I₄BrCl (C2) by optB86b-vdW (remark: doubtful: it includes the strain energy of another functional's geometry) => formation energy from the elements -0.5 eV per atom
La₃ZnN (P4/mmm) by TM (remark: doubtful: it includes the strain energy of another functional's geometry) => formation energy from the elements -0.7 eV per atom
Mg₄ZnO₅ (Immm) by DFT (LDA) => formation energy from the elements -2.9 eV per atom
SnGeSi₂O₈ (Cmmm) by SCAN => formation energy from the elements -2.3 eV per atom